DFT results

| Formula | Method | Remark | E_segr vs the same defect in bulk Al₃Sc (<0 = bound) [eV] |
|---|---|---|---|
| diffusion of the pair of substitutional Zr and a vacancy on Al sites along the Σ3 (112)[1-10] symmetric tilt grain boundary in L12 Al3Sc | r2SCAN | not checked against measurements | -2.51 |